DFT results

* Al₂Se₃ (dialuminum triselenide) (Imm2), (110) slab, 18.1 Å thick layer: PBEsol electron affinity 4.3 eV
* (010)-oriented BaAuSbSe₃ surface (P2₁/m), 6.1 Å thick layer: HSE06 electron affinity 3.5 eV
* BaMg2S3 (Immm), (010) surface, 10.3 Å film: HSEsol electron affinity 2.6 eV
* Ba5SnS6 (C2/m), (010) surface, 19.9 Å film: r²SCAN electron affinity 1.0 eV
* N2S3Cl2, sheet: SCAN+rVV10 (remark: doubtful) electron affinity 4.6 eV
* (010)-oriented Ga₃Al₃Sb₂PAs₃ surface (Cm), 6.1 Å thick layer: HSE06 electron affinity 4.7 eV
* VOCl (vanadium oxymonochloride) (Pmmn), 2D sheet, 1 layer thick: HSE06 (remark: doubtful: this k-mesh is coarse for a metal) electron affinity 4.7 eV
* (010)-oriented Mg₂TaN₃ surface (C2/m), 13.9 Å thick layer: optPBE-vdW electron affinity 4.4 eV
* CaPb₂Te₃, (010)-oriented film, ~10 Å thick: HSE06 electron affinity 3.2 eV
* AuI (aurous iodide) (C2/m), 2D sheet, 4 ML: r2SCAN+D3(BJ) electron affinity 3.3 eV
* (100)-oriented Cs₂HfCl₄Br₂ surface (C2/m), 12.7 Å thick layer: r²SCAN electron affinity 2.2 eV
* (11-20)-oriented CdAl₄Sb₄S surface (R3m), 8.7 Å thick layer: r²SCAN electron affinity 3.9 eV